formula; case; functional; remark; min. Rh-Rh bond distance [Å]; longest Rh-Rh bond distance [Å]; Rh(surface)-S(adsorbate) bond distance [Å]
clean Rh(111) surface; "surface Rh atom (bonded to 9 Rh, and to S of the adsorbate; 0.1 Å above the adsorbate-free surface's top heavy atom; one of 3 alike) beside reacted SOCl2 (split into OS (on Rh) and 2 × Cl (on Rh)), adsorbate coverage of 1.01 per nm²"; r2SCAN+rVV10; other products may be lower; 2.66; 2.79; 2.19